First-principles data

Formula	Symmetry	System	Method	Remark	Surface energy [J m⁻²]
rock salt NaI	-	(110)-oriented surface, film 9.1 angstroms in thickness	DFT (PBEsol)	-	0.22
GeSc2SeTe3	Imm2, No. 44	(010)-oriented surface, film 5.8 angstroms in thickness	PET-OMAD-S (machine-learned potential)	-	0.25
NiPdSi2	P21/m, No. 11	(001)-oriented surface, film 11.7 angstroms in thickness	DFT-LDA	doubtful: it includes the strain energy of another functional's geometry	2.00
ordered Sc0.5Al0.5N	P3m1, No. 156	(11-20)-oriented surface, film 10.0 angstroms in thickness	DFT (PBE)	doubtful: it includes the strain energy of another functional's geometry	1.35